Crystal  Symmetry  System  Theory  Strain normal to the (001) plane [%]
RhPtAl2  P4/mmm  -2.25% biaxial strain in the (001) plane  PBEsol  4.423